Simulation summary

[r2SCAN+rVV10] full-Heusler HfNi2Sn (Fm-3m): DOS within ~0.4 eV of EF = 0.518 states/eV per atom
[MS-B86bl] AlB2-type magnesium diboride (P6/mmm): DOS within ~0.4 eV of EF = 0.202 states/eV per atom
[WC] TiW5AlCu (Pmm2): DOS within ~0.4 eV of EF = 0.892 states/eV per atom
[DFT-r2SCAN] Co2Pt3NiCuAu (P-1): DOS within ~0.4 eV of EF = 0.713 states/eV per atom, degree of spin polarisation around EF = -53.73 %, largest atomic spin magnetic moment = 2.140 Bohr magnetons
[DFT-PBEsol] Ti2Ir2NiCuAl2 (P-4m2), neutral Ni on the Al site, 32-atom supercell: DOS within ~0.4 eV of EF = 0.742 states/eV per atom
[DFT-r2SCAN] TaRhNi2 (Amm2), neutral Ni vacancy (site 1 of 3), 32-atom supercell: DOS within ~0.4 eV of EF = 0.483 states/eV per atom
[DFT-r2SCAN] edgarite (Nb3FeS6), neutral Nb vacancy (site 1 of 2), 40-atom supercell (remark: doubtful: the run may have ended in a false, metastable or unconverged electronic or spin state): DOS within ~0.4 eV of EF = 0.362 states/eV per atom, degree of spin polarisation around EF = -27.26 %, net magnetic moment of the simulation cell (spin only) = 16.71 Bohr magnetons, largest atomic spin magnetic moment = 3.464 Bohr magnetons
[BEEF-vdW] SnSi5 (P3m1), substitutional As on the Si site (site 5 of 10), 1 out of 30: DOS within ~0.4 eV of EF = 0.155 states/eV per atom
[AM05] Zr3Co4Ge4 (C2/m), Zn substituting for Co, 1 in 12: DOS within ~0.4 eV of EF = 0.684 states/eV per atom
[GFN1-xTB (tight binding)] Ge4Si5C3 (P3m1), neutral C vacancy (site 2 of 3), 36-atom cell: DOS within ~0.4 eV of EF = 0.264 states/eV per atom
[DFT-PBEsol] Mo3Ru (Pm-3n), neutral Ru vacancy, 32-atom supercell: DOS within ~0.4 eV of EF = 1.046 states/eV per atom
[DFT-r2SCAN] LaRh2NiB (P2/m): DOS within ~0.4 eV of EF = 0.220 states/eV per atom
[DFT-PBEsol] TiFeNiAl (F-43m): DOS within ~0.4 eV of EF = 0.745 states/eV per atom, degree of spin polarisation around EF = 4.21 %, largest atomic spin magnetic moment = 0.186 Bohr magnetons
[HSEsol] Zr3Ni8Al (Cm), neutral Ni vacancy (site 1 of 4), 36-atom supercell: DOS within ~0.4 eV of EF = 0.497 states/eV per atom
[BEEF-vdW] Ag4Al7 (C2/m): DOS within ~0.4 eV of EF = 0.317 states/eV per atom
[DFT-r2SCAN] IrCoNi2Al4 (R-3m): DOS within ~0.4 eV of EF = 0.359 states/eV per atom, degree of spin polarisation around EF = -18.25 %, largest atomic spin magnetic moment = 1.263 Bohr magnetons
[TM] hexagonal Pd2Ge, substitutional Pb on the Pd site (11-fold site), 16.7% Pb substitution: DOS within ~0.4 eV of EF = 0.370 states/eV per atom
[DFT-r2SCAN] Hf5Zr2N7 (I4/mmm), substitutional C on the N site (site 2 of 4), 14.3% C substitution: DOS within ~0.4 eV of EF = 0.275 states/eV per atom
[DFT (LDA)] Ta3NbMo4 (P4/mmm), Zr substituting for Ta (site 3 of 3), 1 in 12: DOS within ~0.4 eV of EF = 0.748 states/eV per atom
[SOGGA] Hf2TiSnTe2S6 (Pm): DOS within ~0.4 eV of EF = 0.242 states/eV per atom
[r2SCAN+SOC] SrPtIn (P31m), substitutional Pb on the In site, 1 out of 9: DOS within ~0.4 eV of EF = 0.470 states/eV per atom
[DFT-r2SCAN] Hf4TiV2N7 (R3m) (remark: not the ground state; doubtful): DOS within ~0.4 eV of EF = 0.470 states/eV per atom
[DFT-PBEsol] Ca2Ir4ZnSi3 (P-4m2): DOS within ~0.4 eV of EF = 0.352 states/eV per atom
[DFT-PBEsol] Ag4Zn8Ga (Pmm2), substitutional Cd on the Ag site (site 3 of 4), 6.25% Cd substitution: DOS within ~0.4 eV of EF = 0.254 states/eV per atom
[DFT-r2SCAN] Hf4Zr2GaSb2 (Amm2): DOS within ~0.4 eV of EF = 0.365 states/eV per atom, Voigt–Reuss–Hill shear modulus = 66.86 GPa, Young's modulus E in the Hill approximation = 170.2 GPa, formation energy referenced to the P-62m phases of Hf6GaSb2 and Zr6GaSb2 = -29.94 meV per atom, Poisson's ratio (Voigt–Reuss–Hill average) = 0.273, longitudinal wave speed cL in a polycrystal = 4.527 km s⁻¹
[DFT-r2SCAN] ScW2Al4 (I4/mmm), Sn substituting for Al, 1 in 16: DOS within ~0.4 eV of EF = 0.440 states/eV per atom
[DFT-PBEsol] Ba2CdReO6 (Fm-3m), K substituting for Ba, 1 in 8: DOS within ~0.4 eV of EF = 0.461 states/eV per atom
[r2SCAN+SOC] VMoPd (P4/nmm): DOS within ~0.4 eV of EF = 0.907 states/eV per atom
[HISS] HfZr2Ti5N8 (R3m), C substituting for N (site 3 of 8), 12.5% C: DOS within ~0.4 eV of EF = 0.274 states/eV per atom
[DFT-HSE06] La3Ni8Sn (Cm), neutral Ni vacancy (site 1 of 4), 36-atom supercell: DOS within ~0.4 eV of EF = 0.468 states/eV per atom
[HSE12s] Y8As4PSe3 (R-3m), neutral Se on the As site (site 2 of 2), 32-atom supercell: DOS within ~0.4 eV of EF = 0.279 states/eV per atom
[r2SCAN+rVV10] ScCoCuSn (F-43m), neutral Co on the Cu site, 32-atom supercell (remark: doubtful: the cells may differ in a second way, such as a distortion that only some of them made, so their differences needn't come from the stated change): DOS within ~0.4 eV of EF = 0.474 states/eV per atom